Computed values

DFT (LDA) run on ZnInAlO4 (space group Imma) finished: E_form = -2.3 eV atom⁻¹
DFT-PBE run on Ta3Nb2CrN6 (space group P3) finished: density of states N(E) averaged over approximately EF ± 0.4 eV = 0.331 states/eV per atom, spin polarization near the Fermi level = 55.21 %
DFT-PBE run on GeSi5 (space group Imm2), (010) surface, 17.4 Å film, hydrogen-capped finished: surface formation energy with respect to the bulk and H2 molecules = 0.094 J m⁻²
DFT-PBE run on CdInAlO4 (space group R3m) (remark: doubtful) finished: hole conductivity effective mass (directional harmonic mean) = 2.888 mₑ
r2SCAN+D4 run on trigonal bismuth aluminum sulfide (BiAlS3) (space group P3m1), two-dimensional (2D) nanosheet, number of layers: 2 (remark: doubtful) finished: VBM depth below vacuum = 4.0 eV
PBE0@PBE run on trigonal ordered Cd0.5Zn0.5Te (space group P3m1) finished: theoretical smallest direct gap = 2.182 eV
MACE-MPA-0 (machine-learned potential) run on SnGe (space group P-6m2) finished: cell volume per atom = 29 Å3/atom
DFT-PBE run on hexagonal titanium selenide (Ti3Se4) (space group P63/m), neutral V_Se center (6-fold site), 28-atom host supercell finished: density of states N(E) averaged over approximately EF ± 0.4 eV = 0.748 states/eV per atom
r2SCAN+D3(BJ) run on trigonal ordered InP0.5As0.5 (space group P3m1), neutral In_i center, 32-atom simulation cell, with respect to the elemental phases (remark: doubtful: it includes the strain energy of another functional's geometry) finished: E_form = 2.2 eV
DFT-HSE06 run on trigonal Al2GaP2As (space group P3m1), neutral V_Al center (next to 4 P), 24-atom host supercell (remark: doubtful: the moment doesn't fit the electron count, so bands are partly filled on this k-mesh) finished: theoretical widest gap in the density of states around EF = 1.167 eV, theoretical HOMO-LUMO energy gap ΔEHL = 0.000 eV, total magnetic moment per cell = 1.5 μ_B, largest local spin magnetic moment μ_spin = 0.263 μ_B
DFT-PBEsol run on hexagonal ordered Ta0.5Nb0.5N (space group P-6) finished: unit cell dimension a = 5.189 angstrom, c-axis length = 5.786 angstrom, mass density = 11.15 g/cm³, avg. NN distance rNN = 2.075 angstrom, average distance d_avg from Nb to the 3 nearest atoms = 2.119 angstrom
optB88-vdW run on trigonal hafnium tin selenide (Hf3SnSe8) (space group P-3m1), neutral V_Hf center, 36-atom host supercell finished: density of states N(E) averaged over approximately EF ± 0.4 eV = 0.426 states/eV per atom
r2SCAN+SOC run on cubic intermetallic OsRhAl2(110) slab (space group Fm-3m), 8.4-Å-thick slab finished: workfunction = 4.9 eV
DFT-PBE run on Cr2VTe4 (space group C2/m) finished: net spin moment = 1.3 μB/atom
DFT-PBE run on HfReS2Se2 (space group P-6m2), under +2.4% of biaxial strain in the (0001) plane (on the ordered crystal's own axes) finished: density of states N(E) averaged over approximately EF ± 0.4 eV = 0.370 states/eV per atom
PET-MAD-S 1.6 (machine-learned potential) run on trigonal ordered Sr0.75Ca0.25Mg2 (space group P3m1) finished: Hill shear modulus = 16.84 GPa, VRH-averaged elastic modulus E = 41.29 GPa, highest Γ-point phonon frequency of the simulation cell = 238.6 cm-1, mixing enthalpy with respect to P63/mmc CaMg2 and P63/mmc SrMg2 = 2.215 meV atom⁻¹, ν (Hill average) = 0.226, polycrystalline longitudinal sound velocity = 4.648 km s⁻¹
DFT-PBEsol run on ScCoSi (space group Pnma), (010) surface, 7.9 Å film finished: density of states N(E) averaged over approximately EF ± 0.2 eV = 0.865 states/eV per atom
DFT-r2SCAN run on trigonal Ga2NP (space group P3m1) finished: unit cell dimension a = 3.527 angstrom, c-axis length = 11.59 angstrom
DFT-PBEsol run on WC-type NbN (space group P-6m2), (11-20) surface, 5.9 Å film finished: workfunction = 4.1 eV [experiment: NbN (phase not stated): work function = 3.92 eV]
PBE+D4 run on monoclinic As4P3I3 (space group Cm), two-dimensional (2D) nanosheet, thickness 1 layer (remark: doubtful) finished: conduction band minimum below the vacuum level = 4.9 eV
HSE06@PBE run on monoclinic ordered Hf0.5Zr0.5O2 (space group Pc), neutral Hf_Zr center, 24-atom host supercell finished: theoretical widest gap in the density of states around EF = 6.084 eV, theoretical HOMO-LUMO energy gap ΔEHL = 6.084 eV
DFT-PBEsol run on rock-salt AgCl(001) slab (space group Fm-3m), 16.8-Å-thick slab (remark: doubtful: it includes the strain energy of another functional's geometry) finished: γ_surf = 0.2 J m⁻²
MACE-MPA-0 (machine-learned potential) run on tetragonal hafnium titanium tantalum oxide (HfTiTa2O8) (space group I4/mmm) finished: cell volume per atom = 10 Å3/atom
DFT (LDA) run on monoclinic hafnium carbide (Hf6C5) (space group C2/m), Cl_C center (site 1 of 3), Cl doping level: 20% finished: density of states N(E) averaged over approximately EF ± 0.4 eV = 0.338 states/eV per atom
WC run on GaAl4P5 (space group Cm), neutral Cu interstitial, 30-atom cell finished: theoretical widest gap in the density of states around EF = 1.351 eV, theoretical HOMO-LUMO energy gap ΔEHL = 0.000 eV
optB88-vdW run on orthorhombic ordered Hf0.25Ti0.75O2 (space group Cmmm), neutral V_Ti center (site 2 of 2), 24-atom simulation cell, with respect to the elemental phases (remark: doubtful: it includes the strain energy of another functional's geometry) finished: E_form = 15.6 eV
AM05 run on monoclinic Li2GeSeS2 (space group Cc) finished: hole conductivity effective mass (directional harmonic mean) = 1.383 mₑ
HSE06@PBE run on chalcopyrite MgSiN2(110) slab, 8.2-Å-thick slab finished: theoretical band gap = 3.8 eV [experiment: bulk MgSiN2 (Pna21): band gap = 5.6 eV (X-ray emission and absorption)]
DFT-PBEsol run on tetragonal ScBSe3(100) slab (space group I-4m2), 7.2-Å-thick slab finished: density of states N(E) averaged over approximately EF ± 0.2 eV = 0.144 states/eV per atom
WC run on monoclinic ZnSiO3(001) slab (space group C2/m), 11.0-Å-thick slab finished: conduction band minimum below the vacuum level = 4.7 eV
PW91 run on Ga6Se3Te2S, sheet (remark: doubtful: it includes the strain energy of another functional's geometry) finished: alloy formation energy referenced to the corresponding Ga2SeS and Ga2SeTe sheets = -10.24 meV atom⁻¹
DFT-PBEsol run on cubic ordered ZnSe0.75S0.25 (space group P-43m) finished: E_form = -0.7 eV atom⁻¹